formula  system  theory  remark  result
Al(CH3)2 on RuAl(100), Al termination, precovered with 2.5 (EtCp) per nm²  supercell area of 1.61 nm²  rev-vdW-DF2  the layer rearranges into a higher form than its reference, and a lower one may exist; an adsorbed state may be short-lived; the search may have missed a lower arrangement of the layer  shortest bond from adsorbate Al to surface Al 2.50 Å; nearest-neighbour Al_ads–Ru_surf distance 2.75 Å; nearest-neighbour C_ads–Al_surf distance 2.52 Å; max. Al-C bond length (adsorbate) 2.05 Å; max. C-H bond length (adsorbate) 1.11 Å
Al(C2H5)Cp adsorbed on Al-terminated Ni2Al3(10-11)  -  rev-vdW-DF2  an adsorbate's ring lies on the surface, and has nearly left its metal  shortest bond from adsorbate Al to surface Al 2.55 Å; nearest-neighbour C_ads–Al_surf distance 2.09 Å; max. Al-C bond length (adsorbate) 2.38 Å; longest C-C bond length in the adsorbate 1.56 Å